First-principles data

Task: estimate the HSE06 result for an O vacancy near the interface of SiO2 on the polar faces of Al0.25Ga0.75N (1.0 Å into the amorphous SiO2 from interface 1, the metal face, (0001), of Al0.25Ga0.75N against SiO2, total charge +2, reaction: H in the O vacancy + H on a nearby anion → the vacancy + H2) (remark: one path at one site in one model; the H2 is bound to the site; not checked against measurements).
Answer: forward barrier 0.90 eV, reverse barrier 0.05 eV and reaction energy (final less initial state) 0.85 eV

Q: What does HISS give for a Si dangling bond (backed by two O and one Si) near the interface of SiO2 on Si(001) (model 2) (0.9 Å into the amorphous SiO2 from interface 1, total charge 0, reaction: Si-F + H2O → Si-OH + HF) (remark: one path at one site in one model; not checked against measurements)?
A: The forward barrier is 1.47 eV.

Task: estimate the r2SCAN+rVV10 result for an O dangling bond on an O with a single Si neighbor near the interface of amorphous SiO2 on single-layer MoS2 (1.1 Å into the amorphous SiO2 from interface 2, total charge 0, reaction: O-H + H′2 → O-H′ + HH′) (remark: one path at one site in one model; the same calculation in HSE06 missed its lab check).
Answer: forward barrier 2.95 eV, reverse barrier 2.95 eV and reaction energy (final less initial state) 0.00 eV

Q: What does HISS give for an As dangling bond (backed by two Ga and one As) near the interface of Al2O3 on As-terminated GaAs(001) (1.2 Å into the GaAs from interface 1, the upper As-terminated (001) face of GaAs against Al2O3, total charge 0, reaction: As• + H2O → As-OH + H) (remark: one path at one site in one model; the released atom ends up bonded, not free; not checked against measurements)?
A: The forward barrier is 1.05 eV, the reverse barrier is 1.16 eV and the reaction energy (final less initial state) is -0.11 eV.